formula, space group, system, method, remark, result
BCu2GaTe4, No. 82, "under uniaxial strain of +1% in the [100] direction, other dimensions fixed", HSE06, -, calculated Eg 1.6 eV
N2SnTi3, No. 194, -, r²SCAN, -, ρph(300 K) in the ab plane 62.13 micro-ohm cm; e-ph resistivity at 300 K (I ∥ c) 64.02 micro-ohm cm; electron-phonon coupling strength λ 0.635; electron MFP at 300 K 2.861 nm
AlTe (aluminium monotelluride), No. 164, -, PET-MAD-S 1.6+D3(BJ) (machine-learned potential), -, cell volume per atom 31 A^3/atom
SiSrZn, No. 194, -, BEEF-vdW, -, softest optical mode frequency at q = 0 (negative if unstable) 87.79 cm-1
Na3S3SeV, No. 160, same cell size and shape as Ag3VS3Se, HSE06, -, calculated direct band gap 3.059 eV
ZrGeO4 (zirconium orthogermanate), No. 65, (010) in-plane biaxial strain of +1.6%, PBEsol, -, Tr(κL)/3 at 300 K 13.28 W/(m·K); direction-averaged lattice contribution to the thermal conductivity at 300 K with every element isotopically pure 13.44 W/(m·K)
Ti3Pd, I4/mmm, -, PET-MAD-S 1.6 (machine-learned potential), -, cell volume per atom 16 A^3/atom
Zn2SnSe2S2, C2, -, PBEsol, -, longitudinal sound velocity vl (polycrystalline) 3.751 km/s; polycrystalline transverse sound velocity 2.166 km/s; elastic-constant Debye temperature TD 250.4 K
AsISr2, No. 166, -, DD-PBE0, -, calculated Eg 2.5 eV
Ba2CuPt, No. 38, -, PBEsol, -, "mean density of states in a window of roughly ±0.2 eV centred on EF 0.677 states/eV per atom; average band velocity magnitude at EF 4.093 10⁵ m/s; GH 15.15 GPa; Young's modulus (Voigt–Reuss–Hill average) 39.35 GPa; orientationally averaged unscreened plasma frequency 3.715 eV; bulk resistivity × MFP, directional mean 17.79 10⁻¹⁶ Ω m²"
CaYZn4, No. 216, -, r²SCAN, -, electrical resistivity at 300 K 21 micro-ohm cm
Ge2Ta2WZr, No. 107, -, r2SCAN+SOC, -, mean density of states in a window of roughly ±0.2 eV centred on EF 0.503 states/eV per atom
CaCuGeH, No. 129, -, BEEF-vdW, -, enthalpy of formation -0.4 eV per atom
Cs2MgGeCl6, Fm-3m, -, PBEsol, -, calculated Eg 3.0 eV
BaIPtSr, No. 11, -, HSEsol, without LO-TO splitting, highest phonon wavenumber at q = 0 (without LO–TO splitting) 135 cm-1
ordered In0.8Al0.2P0.2As0.8, No. 44, under 3 GPa pressure, GW (G0W0@PBE), -, calculated Eg 1.1 eV